First-principles data

Formula & Symmetry & Case & Method & Remark & Result \\
\hline
NbNiGe & F-43m & - & r2SCAN meta-GGA & - & volume 15.6 Å³ per atom \\
YNiMnZn & R3m & - & HSE06 hybrid DFT & without LO-TO splitting & highest optical phonon frequency at Γ 227 cm^-1 \\
Sc7InN8 & I4/mmm, #139 & - & SevenNet-l3i5+D3(BJ) (machine-learned potential) & without LO-TO splitting & highest optical phonon frequency at Γ 627 cm^-1 \\
Zr2PdAuCu2In2 & P-4m2, #115 & with the lattice vectors of Zr2PdNiCu2In2 & HSE06 hybrid DFT & - & theoretical energy gap 0.00 eV \\
Sr6Bi3IBr2 & C2/m, #12 & - & DD-RSH-CAM & - & theoretical minimum direct band gap 1.615 eV \\
Sn2Ge4SeTe5 & P3m1 & - & TASK & - & CBM effective mass 0.19 mₑ \\
NiAuAgIn2 & P3m1, #156 & - & r2SCAN meta-GGA & - & volume 19.0 Å³ per atom \\
NbW3RuC5 & P3m1, #156 & - & PET-OMat-S (machine-learned potential) & - & minimum optical phonon frequency ω_min at the Γ point (imaginary modes negative) 85.16 cm^-1 \\
Mg4CuGa & I422 & +3% biaxial strain in the (100) plane & optB86b-vdW & - & density of electronic states g(E) within roughly 0.2 eV on either side of the Fermi level 0.359 states/eV per atom; strain energy 5.200 meV per atom; average in-plane stress (tensile positive) 1.570 GPa \\
SrAg2GaGe & Imm2, #44 & with the lattice vectors of SrZn2GaGe & r2SCAN meta-GGA & - & mean distance to the closest neighbouring atom 2.679 Å; average distance from the Ag site to its first coordination shell 2.625 Å \\
AlPt2Si2 & C2/m, #12 & - & HSE06 hybrid DFT & - & volume 16.0 Å³ per atom \\
Mg4TaNbN6 & C2, #5 & - & SevenNet-l3i5 (machine-learned potential) & - & formation energy from the elements -1.07 eV per atom \\